With GGA-PBE, we obtain for ordered Ta<sub>0.375</sub>Nb<sub>0.625</sub>N (Imm2) an electronic DOS in a window of about ±0.4 eV centered on the Fermi energy of 0.193 states/eV per atom.